Formula, Symmetry, Theory, Enthalpy of formation [eV per atom]
Sr2Cu2InSi, P4mm, DFT-PBEsol, -0.29